compound & space group & method & result \\
\hline
Hg$_{2}$O$_{2}$Rb & P-1 & r2SCAN & energy spacing of the two uppermost valence bands 0.12 eV \\
Ir$_{3}$MgNb$_{2}$Sb$_{3}$ & Cc & r2SCAN & electron occupation of the 4d subshell per niobium atom 4.1; occupied Nb 4d band center relative to the valence band maximum -2.58 eV; electron occupation of the 5d subshell per iridium atom 8.2; occupied Ir 5d band center relative to the valence band maximum -3.14 eV; electron occupation of the 5s subshell per antimony atom 1.6; occupied Sb 5s band center relative to the valence band maximum -10.21 eV \\
strontium hexafluorosilicate (SrSiF$_{6}$) & R-3m & GW (G0W0@r²SCAN) & calculated min. direct gap 12.84 eV; Z(VBM) 0.83; QP weight at the CBM 0.90; bandgap calculated with spin–orbit coupling (SOC) 12.84 eV; calculated minimum vertical band gap in the presence of SOC 12.84 eV \\
B$_{2}$CaO$_{6}$Sr$_{2}$ & C2/m & r2SCAN & modulus of rigidity 44.5 GPa; Young's modulus 116 GPa; Poisson's coefficient ν 0.30; mass density 4.01 g cm⁻³; bulk modulus 96.1 GPa; A$_{U}$ 1.9 \\
HgReTi$_{2}$ & P4/mmm & r2SCAN & 450 nm reflectance 55 %; 550 nm reflectance 47 %; 633 nm reflectance 49 %; 650 nm reflectance 50 % \\
AlMg$_{5}$Sc$_{6}$ & Cmmm & r2SCAN & C$_{44}$ 65.8 GPa; C$_{55}$ 65.6 GPa; C$_{66}$ 15.1 GPa \\
Ca$_{2}$In$_{3}$MgZn$_{4}$ & P-4m2 & r2SCAN & first-neighbor distance r(Zn–In) 2.60 angstrom; first-neighbor distance r(Mg–Zn) 2.74 angstrom; first-neighbor distance r(Ca–In) 3.35 angstrom \\
AgCrF6 & P-1 & r²SCAN+U & C$_{45}$ -1.1 GPa; C$_{46}$ -7.4 GPa; C$_{56}$ -15.0 GPa \\